Calculated properties

[LAK on r2SCAN geometries] a-InGaZnO4 obtained at a quenching rate of 270 K ps⁻¹, Zn atom (bonded to 4 O and 1 H; to 4 O without the defect; 1.99 Å from the defect) at interstitial H (charge -1; as H on metal; nearest metals In at 1.8 Å, Zn at 2.0 Å, Zn at 2.5 Å, Ga at 3.2 Å and Zn at 3.2 Å) (remark: such values missed their lab check; a learned potential made the glass; usually not the lowest form at this charge; includes a lasting rearrangement of the glass): electric quadrupole interaction constant C_Q(⁶⁷Zn) = 27.6 MHz